1. tetragonal CoPdSi [P4/nmm]: DFT (PBEsol) elastic constant C33 337.9 GPa, elastic constant C44 72.12 GPa, Poisson's ratio (Hill average) 0.346, longitudinal speed of sound in a polycrystal 5.991 km/s, transverse speed of sound in a polycrystal 2.907 km/s, elastic Debye temperature 420.6 K
2. Ti [R-3m], (11-20) surface, 7.2 Å film: MS1 density of states within about 0.2 eV of the Fermi level 1.161 states/eV per atom
3. cubic IrPdCuGa [F-43m]: PET-OMat-S (machine-learned potential) longitudinal speed of sound in a polycrystal 4.618 km/s, transverse speed of sound in a polycrystal 2.206 km/s, elastic Debye temperature 307.6 K
4. monoclinic LiAg3Ru2O6 [C2/m]: PBEsol+DMFT largest lasting moment of a d shell in the paramagnet 1.591 μB, largest instantaneous moment of a d shell 2.012 μB
5. trigonal Fe2Ni7 [P-31m]: PET-OMat-S (machine-learned potential) energy of formation -0.03 eV per atom
6. alpha-Co2Si: DFT (r2SCAN) density of states within about 0.4 eV of the Fermi level 0.665 states/eV per atom, spin polarisation near the Fermi level -32.08 %, largest spin moment on one atom 1.076 μB
7. tetragonal Ta2Ru [P4/mmm]: r²SCAN+SOC density of states within about 0.2 eV of the Fermi level 0.757 states/eV per atom
8. monoclinic CaNi3Sb2 [C2/m]: DFT (PBEsol) elastic Debye temperature 254.3 K
9. trigonal Sn3S5Se [P31m], isolated sheet, 1 monolayer: DFT-LDA computed band gap 1.33 eV
10. ScMoB2 [Amm2], (010) surface, 4.9 Å film: DFT (r2SCAN) mean distance to the nearest neighbour 2.041 Å, distance between the film's outermost nuclei 3.623 Å, shortest distance between two atoms 1.699 Å
11. rhombohedral Co2Se3 [R-3c]: MS-PBEl density of states within about 0.4 eV of the Fermi level 0.359 states/eV per atom
12. tetragonal KNaGdTaO5 [P4/nmm], F atom occupying an O lattice site (4-fold site), substituted fraction x = 1/20: SevenNet-l3i5 (machine-learned potential) substitution energy 0.12 eV
13. tetragonal YbNi2B2C [I4/mmm], Fe atom occupying a Ni lattice site, 10% Fe substitution: DFT (PBEsol) (remark: doubtful: the average over energy may be far from the value at the Fermi level itself, and can even change the other way) density of states within about 0.4 eV of the Fermi level 1.767 states/eV per atom
14. monoclinic La3Fe2Sn7 [P2/m]: WC density of states within about 0.4 eV of the Fermi level 0.725 states/eV per atom, spin polarisation near the Fermi level -26.53 %, largest spin moment on one atom 1.509 μB
15. orthorhombic CaRhBi [Pnma], (110) slab, 7.9 Å thick film: HSEsol computed band gap 0.00 eV
16. rhombohedral AlSnS2 [R-3m], neutral antisite S on the Al sublattice, 28-atom supercell, elemental reference states: PET-OMAD-S (machine-learned potential) defect formation energy 3.83 eV